Calculated properties

* InGaZnO$_{4}$ (amorphous, low density, 4.75 g/cm³), O atom (bonded to 1 In, 1 Ga and 1 Zn at 1.82 to 2.13 Å) (the higher in coupling of 2 such), pristine, quenched model 2: HSE06 on r2SCAN geometries (remark: such values missed their lab check; a learned potential made the glass) C_Q(¹⁷O) 5.60 MHz
* the gas-phase dissociative ionization e⁻ + Al(hfac) → Al + hfac⁺ (rearranged) + 2 e⁻, hfac: hexafluoroacetylacetonato: PBE0-D3(BJ)//ωB97X-D3(BJ) (remark: not checked against measurements) E$_{th}$ (thermochemical, 0 K) 15.22 eV
* amorphous mixed oxide of indium, gallium and zinc in the atomic proportions 1:1:2, O atom (neighbours Ga at 1.84 Å (which has 5 O), Zn at 1.96 Å (4 O), In at 2.09 Å (6 O)), defect-free, melt-quenched sample 1, broadened by 1 eV, energy scale aligned to the experimental peak of ZnO: r2SCAN with half a core hole (remark: such values missed their lab check; a learned potential made the glass) oxygen K-edge photoabsorption onset (defined by σ reaching 0.25 Mb) 532.47 eV, centre of gravity of the oxygen K-edge X-ray absorption spectrum over 528–548 eV 538.55 eV, oxygen K-edge absorption peak energy (1st of 2 peaks) 534.7 eV, O K-edge photoabsorption peak location (no. 2 of 2) 538.0 eV
* SiH2(NEt2)2 adsorbed on bare Cu(111), adsorbed as the whole molecule, 0.67 per square nanometre: r2SCAN+rVV10 (remark: this method missed its lab check) adsorption energy (negative if bound) -1.80 eV
* alpha-aluminium fluoride (R$\bar{3}$c), point defect Ni$_\text{i}$: DD-RSH-CAM (remark: a lower state may be missing; the carriers may be the host's own; a charge may not be stable; the guest may have taken a host atom's site; this method missed its lab check) most positive stable charge state 3 e
* amorphous In-Ga-Zn oxide (In:Ga:Zn = 3:1:1), In atom (with a share of the trapped electrons; neighbours O at 2.14, 2.17, 2.20 and 2.34 Å; nearest metal Ga at 2.73 Å; 1.45 Å from the defect) at an O vacancy (charge 0; the missing O was bonded to 2 In, 1 Ga and 1 Zn; nearest metals In at 1.4 Å, Ga at 1.7 Å, Zn at 2.5 Å, In at 2.5 Å and In at 3.7 Å): HSE06 on r2SCAN geometries (remark: such values missed their lab check, which had only other elements; a learned potential made the glass) QCC C_Q for In-115 -169 MHz, η$_{Q}$ 0.33
* the reaction CHCHC* → CCHC* + H* on Rh(111) precovered with 4.0 N per nm², 1.01 nm² cell: harmonic transition-state theory on r2SCAN+rVV10//rev-vdW-DF2 (remark: the same calculation in rev-vdW-DF2 missed its lab check on clean surfaces' barriers; the layer rearranges into a higher form than its reference, and a lower one may exist; the slab's lower magnetic state isn't used) lg(k$_{fwd}$/s⁻¹) at 200 °C 4.6, lg(k$_{fwd}$/s⁻¹) at 300 °C 6.1, lg(k$_{fwd}$/s⁻¹) at 400 °C 7.2, lg(k$_{rev}$/s⁻¹) at 300 °C, site-normalised, unit coverages 9.8
* amorphous mixed oxide of indium, gallium and zinc in the atomic proportions 2:3:1, O atom (bonded to 2 In and 1 Ga; 3.14 Å from the defect) at an O vacancy holding two H (charge +2; as one H on metal and a hydroxyl; the missing O was bonded to 2 In, 1 Ga and 1 Zn; nearest metals Ga at 1.8 Å, In at 2.2 Å, Zn at 2.5 Å, In at 2.5 Å and In at 3.6 Å): HSE06 on r2SCAN geometries (remark: such values missed their lab check; a learned potential made the glass) C_Q(¹⁷O) 5.55 MHz
* amorphous mixed oxide of indium, gallium and zinc in the atomic proportions 3:1:2, Zn atom (bonded to 4 O; to 5 O without the defect; 2.66 Å from the defect) at an O vacancy holding one H (charge -1; as H on metal; the missing O was bonded to 2 In and 2 Zn; nearest metals In at 1.3 Å, In at 1.7 Å, In at 2.8 Å, Zn at 3.8 Å and Ga at 3.8 Å): r2SCAN (remark: not checked against measurements; a learned potential made the glass; metals trap two of the electrons, and in HSE06 such forms are almost never as stable as charge +1; without the cell's charged background, about 0.2 eV higher per unit of positive charge; with the core hole its sign may differ) initial-state zinc 1s core-electron binding energy minus its mean value in the film without defects 0.30 eV, initial-state Zn 1s core-level binding energy shift relative to the same atom in the defect-free structure 0.27 eV
* gaseous Ga(OEt)2⁻, singlet, anion of: diethoxogallium: ωB97X-D3(BJ) Hirshfeld charge on Ga -0.03 e, least positive Hirshfeld charge on one ethoxo ligand -0.50 e, most positive Hirshfeld charge on one ethoxo ligand -0.47 e
* the gas-phase ion-pair formation e⁻ + SiCl2(NMe3) → SiCl(NMe3)⁺ + Cl⁻ + e⁻: r2SCAN-D4//ωB97X-D3(BJ) (remark: not checked against measurements) E$_{th}$ (thermochemical, 0 K) 6.79 eV
* amorphous mixed oxide of indium, gallium and zinc in the atomic proportions 2:1:1, In atom (bonded to 5 O; to 6 O without the defect; 2.28 Å from the defect) at an O vacancy (charge +2; the missing O was bonded to 1 In, 1 Ga and 1 Zn; nearest metals Ga at 2.1 Å, Zn at 2.1 Å, In at 2.3 Å, In at 3.7 Å and In at 3.8 Å): HSE06 on r2SCAN geometries (remark: such values missed their lab check, which had only other elements; a learned potential made the glass) QCC C_Q for In-115 352 MHz
* gaseous CoCl2(tmeda), name: dichloro(tetramethylethylenediamine)cobalt: ωB97M-V//ωB97X-D3(BJ) (remark: not checked against measurements) VIE 8.23 eV, adiabatic ionisation energy 7.96 eV, EA_vert 0.29 eV, EA_adiab 0.60 eV, vertical detachment energy of the anion 0.84 eV
* reaction PbOF(g) → PbF(g) + O(g): CCSD(T)//ωB97X-D3(BJ) (remark: not checked against measurements) 0 K bond dissociation energy 2.67 eV
* amorphous Al$_{2}$O$_{3}$ with 7.2 OH/nm², full inhibitor layer of (diethylamino)trimethylsilane (bound by SiMe3(NEt2) + H* → SiC3H9* + C4H11N), 1.11 nm² surface unit cell, packing density 2.7 molecules/nm²: optB88-vdW//r2SCAN+rVV10 (remark: r2SCAN+rVV10 missed its lab check on layers' densities and losses; one patch of a glass that a learned potential made; the slab has a lower form; this layer may not form) total reaction energy of the layer divided by its number of molecules -1.16 eV, reaction energy for re-adsorption of the most weakly bound molecule -1.10 eV
* HCl-mediated Ga–N bond scission in the GaN model cluster Ga(OH)$_{2}$(H$_{2}$O)-NHGa(OH)$_{2}$(H$_{2}$O) in water, microsolvated by 3 additional H2O, c(preassociated etchant) = 1 mol/L, entering ligand first adds to the metal center: PBE0-D3(BJ)/SMD//B3LYP-D4 (remark: this method missed its lab check; includes the metal's uptake of water; the metal may hold too few waters; forms with a further bridge, which can be much lower, were left out) Gibbs free energy of the reactant complex relative to the separated reactants at 25 °C -26.5 kJ mol⁻¹, G$_{rel}$ of the intermediate after coordination of a new non-water ligand to the metal and before bond cleavage (25 °C, reference: separated reactants) -58.9 kJ mol⁻¹, relative free energy of TS2 at 25 °C (Ga-N cleavage, separated reactants taken as zero) 1.8 kJ mol⁻¹, Gibbs free energy of the product complex relative to the separated reactants at 25 °C -66.6 kJ mol⁻¹